Computed values

When the (100) surface plane of MnPBr (Pca2_1, orthorhombic) (8.8 Å thick film) is calculated with PBE (remark: not the ground state), the workfunction is 5.82 eV.
When W3SiGe5 (Fmm2, orthorhombic) is calculated with PBE, the a-axis length is 4.700 Å, the b lattice parameter is 14.11 Å, the unit cell dimension c is 8.205 Å, the ρ is 11.51 g/cc, the mean nearest-neighbor separation is 2.669 Å and the shortest interatomic distance d_min is 2.653 Å.
When the (10-10) surface plane of Hf3Sb2S3 (P-62m, hexagonal) (18.8 Å thick film) is calculated with PBE (remark: doubtful: it includes the strain energy of another functional's geometry), the γ_surf is 1.04 J/m2.
We ran PBEsol on Cd6SnSb (P4/mmm) and found that its formation enthalpy is 0.08 eV atom⁻¹.